At the r2SCAN level, germanium on the gallium site with added hydrogen near the interface of a-Al2O3 on a-InGa3Zn2O8 (d_int = 2.1 Å (in a-InGa3Zn2O8, from interface #1)) (remark: one site in one model; a metastable level in HSE06; the glass itself may hold the carrier; includes a wider rearrangement of the stack; the same calculation in HSE06 missed its lab check) shows an E_t − E_v (+1/0), a-InGa3Zn2O8 of 1.28 eV.

According to TASK, interstitial H near the interface of amorphous HfO2 on amorphous InGa3Zn2O8 (0.9 Å into the amorphous InGa3Zn2O8 from interface 1, bonded to 1 O at charge +1, bonded to 1 O at charge -1) (remark: one site in one model; one charge is only metastable; the glass itself may hold the carrier; includes a wider rearrangement of the stack; the H stays a proton, with its electrons on the stack's own atoms; the same calculation in HSE06 missed its lab check) has an E_t − E_v (+1/-1), a-InGa3Zn2O8 of 3.23 eV.